Calculated properties

Ca2CuGa [P21/m] / r2SCAN / elastic modulus c$_{44}$ 22.7 GPa / elastic modulus c$_{55}$ 15.8 GPa / elastic modulus c$_{66}$ 16.4 GPa / elastic modulus c$_{15}$ 7.5 GPa / elastic modulus c$_{25}$ -2.1 GPa / elastic modulus c$_{35}$ -8.1 GPa
Sc2Zn16Ge [R3m] / r2SCAN / R(450 nm) 66 % / R(550 nm) 59 % / R(633 nm) 60 % / R(650 nm) 60 %
Ca$_2$Ni$_3$Zn$_2$ [C2/m] / r2SCAN / plasma frequency ω$_p$ 3.87 eV / root-mean-square Fermi velocity 4.34 ×10⁵ m/s / interconnect figure of merit ρλ 15.2 ×10⁻¹⁶ Ω m² / minimum plasma frequency 3.27 eV / maximum plasma energy ħω_p 4.16 eV / ρ × λ (best axis) 13.5 ×10⁻¹⁶ Ω m²
Sc$_3$InO [Cmcm] / r2SCAN / lightness (L*) 79 / CIE a* -4 / b* (CIELAB color) 8 / metric chroma C*$_{ab}$ 9
AgSn$_2$Sb$_2$ [C2/m] / r2SCAN+rVV10 / product of resistivity and electron mean free path along the least favourable axis 21.9 ×10⁻¹⁶ Ω m²
MgCoAl$_5$ [P4/mmm] / r2SCAN / principal component of the electric field gradient at the magnesium site 0.30 ×10²¹ V/m² / Mg-site field-gradient asymmetry parameter 0.00 / magnitude of e²qQ/h at the Mg site 1.47 MHz / highest pure quadrupole resonance frequency of magnesium 0.440 MHz / principal component of the electric field gradient at the cobalt site 1.78 ×10²¹ V/m² / Co-site field-gradient asymmetry parameter 0.00
TlNO$_3$-II [P3$_1$] / r2SCAN / occupation n_2p per O atom 4.5 / occupied O 2p band center relative to the valence band maximum -3.09 eV
Pt$_3$AuB [R$\bar{3}$m] / r2SCAN / Im ε$_{inter}$ at ħω = 3 eV 12 / Im ε$_{inter}$ at ħω = 5 eV 7.3
LaY2Pt9 [R-3m] / r2SCAN / formation enthalpy -1.0 eV atom⁻¹
Sr2Pd6InSb [C2/m] / r2SCAN / average Bader volume per Sr atom 20.2 Å3 / average Bader volume per Pd atom 23.4 Å3 / average Bader volume per In atom 21.7 Å3 / average Bader volume per Sb atom 24.7 Å3
Rb$_2$CrTiS$_4$ [Fddd] / r2SCAN+rVV10 / formation enthalpy -1.4 eV atom⁻¹
Mg$_2$NiPd$_9$ [P4/mmm] / r2SCAN / first-neighbor distance r(Ni–Pd) 2.69 Å / nearest-neighbour Pd–Pd distance 2.69 Å / first-neighbor distance r(Mg–Pd) 2.75 Å
Y$_2$CoRhAl$_4$ [Amm2] / r2SCAN / unscreened Drude plasma energy 3.55 eV / minimum Drude plasma frequency over polarization directions 3.11 eV / lowest plasmon energy 15.04 eV / −ε′/ε″ (633 nm) 0.06 / total solar absorptance of an opaque surface 43 % / T$_{vis}$ of a 10 nm film 27 %
Sc5Rh4Ir [P4/mmm] / r2SCAN / Im ε$_{inter}$ at ħω = 3 eV 6.0 / Im ε$_{inter}$ at ħω = 5 eV 15
NaInGe [F-43m] / r2SCAN / R(450 nm) 53 % / R(550 nm) 40 % / R(633 nm) 42 % / R(650 nm) 42 %
Co$_2$FeAl [P4/mmm] / r2SCAN / optical absorption per unit volume of a small spherical particle in water between 400 and 700 nm 13 μm²/μm³ / optical absorption per unit volume of a small spherical particle in water between 700 and 1350 nm 5.3 μm²/μm³